Calculated properties

Q: What does a collision-limit estimate on ωB97M(2)//PBE0-D3(BJ) give for the gas-phase reaction [Mg(tBu)2]2 → 2 Mg(tBu)2 (remark: not checked against measurements)?
A: The upper-bound log10 k(p→∞) at 200 °C, with k in s⁻¹ is 8.4, the upper-bound log10 k(p→∞) at 300 °C, with k in s⁻¹ is 10.4 and the upper-bound log10 k(p→∞) at 400 °C, with k in s⁻¹ is 11.8.

Task: estimate the a collision-limit estimate on PBE0-D3(BJ) result for the gas-phase reaction SiMe3(NHMe) → SiMe3 + NHMe (remark: not checked against measurements).
Answer: upper-bound log10 k(p→∞) at 200 °C, with k in s⁻¹ -25.5, upper-bound log10 k(p→∞) at 300 °C, with k in s⁻¹ -17.8 and upper-bound log10 k(p→∞) at 400 °C, with k in s⁻¹ -12.4

Q: What does HSE06//r2SCAN+rVV10 give for the reaction NH2(surface) + HF(g) → F(surface) + NH3(g) on NH2/NH3-terminated AlN(0001) (3:1, one ligand on every top Al) after NH2-to-F exchange at 6.0 sites/nm² (1.00 nm² supercell) (remark: not checked against measurements; the polar slab has an unscreened field)?
A: The average reaction energy from zero to this coverage is -1.59 eV and the mean reaction energy between 3.0 nm⁻² and this coverage is -1.49 eV.

Task: estimate the transition-state theory with Eckart tunneling on PBE0-D3(BJ)//ωB97X-D3(BJ) result for the gas-phase reaction MoCl5 + cyclo[OSiH2OSiH2OSiH2OSiH2] → Mo(OSiH2OSiH2OSiH2OSiH2Cl)Cl4 (second reactant: a molecular model of a siloxane ring of four Si; surface modeled: silica) (remark: not checked against measurements).
Answer: log10 rate constant (cm3 molecule-1 s-1, 100 °C, high-P limit) -23.1, log10 rate constant (cm3 molecule-1 s-1, 200 °C, high-P limit) -21.7, log10 rate constant (cm3 molecule-1 s-1, 300 °C, high-P limit) -20.7 and log10 rate constant (cm3 molecule-1 s-1, 400 °C, high-P limit) -20.0

Task: estimate the rev-vdW-DF2 result for bond scission in adsorbed C2H4 to give 2 CH2* on Co(0001).
Answer: C···C distance in the TS, breaking bond 2.03 Å, ν‡ (magnitude of the imaginary frequency, fixed slab) 464 cm⁻¹, net Bader charge on the adsorbate in the activated complex -0.72 e and change in forward activation energy on including zero-point energy -0.13 eV

Q: What does transition-state theory on rev-vdW-DF2//r2SCAN+rVV10 give for dicarbonyl(cyclopentadienyl)cobalt adsorbed on a full inhibitor layer of acetylacetone (enol) (bound by Hacac → C5H7O2* + ½ H2; 2.5 per nm²) on bare Ru(0001) (1.57 nm² cell) (remark: not checked against measurements; it binds more strongly between the inhibitors; rates may be too high at low temperature; with estimated vibrations)?
A: The Arrhenius activation energy for molecular desorption (250 °C) is 0.50 eV, the log10[k_des,mol (s⁻¹)] at 150 °C is 11.2, the log10[k_des,mol (s⁻¹)] at 250 °C is 12.4 and the log10[k_des,mol (s⁻¹)] at 350 °C is 13.1.

Task: estimate the r²SCAN result for the Frank partial of vacancy type in ZnS (F-43m) (Burgers vector 1/3⟨111⟩, line along ⟨110⟩, fault plane (111), lowest core structure found, dipole array with cores 19 Å apart) (remark: not checked against measurements).
Answer: d_min(Zn-S) at the Zn core 2.27 Å, maximum Zn–S bond length at the Zn core 2.48 Å, minimum Zn-Zn bond length at the Zn core 2.37 Å and maximum Zn–Zn bond length at the Zn core 2.55 Å

Q: What does B3LYP-D4/C-PCM give for the second intermediate in the aqueous cleavage of the Si-O bond of Si(OH)F2-OSiH3 (a cluster model of SiO2) by water (helped by NH4⁺) (3 further explicit waters, etchant at 1 mol/L, associative path; at this point: adduct)?
A: The Si-O bond distance (bond to the leaving group) is 1.676 Å.

Q: What does LAK on r2SCAN geometries give for an In atom (with a share of the trapped electrons; neighbours O at 2.15, 2.21, 2.30 and 2.33 Å; nearest metal Zn at 2.58 Å; 1.74 Å from the defect) at an O vacancy (charge 0; the missing O was bonded to 2 In and 2 Zn; nearest metals In at 1.7 Å, Zn at 1.8 Å, In at 2.4 Å, Ga at 3.0 Å and Zn at 3.5 Å) in amorphous InGaZnO4 (a-InGaZnO4) (remark: such values missed their lab check, which had only other elements; a learned potential made the glass; includes a lasting rearrangement of the glass)?
A: The ¹¹⁵In C_Q is 197 MHz and the asymmetry parameter of the nuclear quadrupole interaction is 0.71.

Q: What does r2SCAN on r2SCAN+rVV10 geometries give for the adsorbed product of the step MoO2Cl* → MoO2* + Cl* (earlier: MoO2Cl2 dissociates at its bond to Cl) on bare (110)-oriented tungsten surface (adsorption density 0.88 nm⁻²) (remark: the product may have lower forms)?
A: The post-adsorption work function φ is 4.15 eV.

Q: What does r2SCAN+rVV10 give for Ca and Ti co-doped wurtzite GaN (16.7% and 16.7% of cation sites, respectively) ((0001) film, 0% epitaxial strain, one Ga32Ca8Ti8N48 SQS supercell, single-domain state) (remark: this method missed its lab check)?
A: The d33,f along the film normal is 4.81 pm/V.

Task: estimate the r²SCAN result for a germanium dangling bond back-bonded to three germanium atoms near the interface of SiO2 with Ge(001) (0.7 Å into the Ge from interface 1, total charge 0, reaction: Ge• + H2 → Ge-H + H) (remark: one path at one site in one model; not checked against measurements).
Answer: relative energy of the initial state (zero: separated neutral dangling bond and H2 gas molecule) -0.05 eV, TS energy referenced to the separated reactants, neutral dangling bond and gas-phase H2 1.49 eV, EFS relative to neutral DB + H2(g) 1.45 eV and E(separated products) − E(separated reactants) 1.54 eV